Formula, Space group, System, Theory, Remark, Result
monoclinic Al₂Pd₈Sb, C2/m, "(100) surface plane, 13.2 Å film", BEEF-vdW, -, average DOS within approximately ±0.2 eV of the Fermi level 0.403 states/eV per atom
monoclinic LaAsP, P2₁/c, "(010) surface plane, 13.4 Å film", r²SCAN, doubtful, work function φ 3.40 eV
BaAgBi, P4/nmm, "(100) surface, 12.4 Å film", HSE, -, calculated band gap 0.29 eV
cubic Al₁₆FeMn₁₅, Fm3̄m, -, PBEsol+DMFT, -, largest lasting magnetic moment of any d shell in the paramagnetic regime 2.380 μ_B; maximum equal-time d-shell moment 2.816 μ_B
rhombohedral Ti₃Nb₂C₅, R3̄m, "neutral vacancy on the C sublattice (site 2 of 3), 40-atom cell, from the pure elements", r²SCAN, -, E_f 0.88 eV
orthorhombic Sn₂Pb₃SeTe₄, Imm2, "(100) surface plane, 8.9 Å film", r2SCAN+rVV10, doubtful: it includes the strain energy of another functional's geometry, γ_surf 0.39 J/m²
monoclinic RaN₂, C2/c, -, PET-MAD-S 1.6 (machine-learned potential), -, cell volume per atom 20.5 A^3/atom
orthorhombic Ca₄TeSF₄, Cmmm, -, HSE, -, hole conductivity effective mass (directional harmonic mean) 0.636 mₑ; excess enthalpy over a mechanical mixture of I4/mmm Ca₂TeF₂ and I4/mmm Ca₂SF₂ 22.61 meV atom⁻¹
D022 Al₃Ti, -, "Ti-site In, 1 in 16", GGA-PBEsol, -, substitution energy E_sub 2.86 eV
monoclinic Ni₄Ir₄Zr₃Hf, Cm, -, r²SCAN, -, E_form -0.68 eV/atom
Ti4TaRu5, P4/mmm, -, MACE-MPA-0 (machine-learned potential), -, E_form -0.68 eV/atom
hexagonal Co₁₁Ir, P6̄m2, -, r²SCAN, -, average DOS within approximately ±0.4 eV of the Fermi level 0.842 states/eV per atom; spin polarization near E_F -59.56 %; largest local spin magnetic moment μ_spin 1.868 μ_B
monoclinic Pt₃VS₂Se₆, Pm, "2D form, 2 layers", r2SCAN+D3(BJ), -, ionization energy 5.43 eV
trigonal TaSi₂, P3₂12, "neutral vacancy on the Si sublattice, 27-atom cell, Ta-rich", r²SCAN, -, E_f 1.44 eV
orthorhombic SnGe₂Si₃N₈, Imm2, "N-site C (next to 2 Ge and 2 Si), 1 in 16", MACE-MPA-0 (machine-learned potential), -, substitution energy E_sub 2.31 eV
tetragonal Al₄GaRhSc, P4/mmm, "neutral vacancy on the Al sublattice, 28-atom cell, from the pure elements", MS-B86bl, doubtful: it includes the strain energy of another functional's geometry, E_f 1.83 eV